First-principles data

Task: estimate the GFN1-xTB (tight binding) result for ordered PbSe0.5Te0.5 (Pmm2) (remark: without LO-TO splitting).
Answer: highest-frequency Γ mode without LO–TO splitting 140 cm-1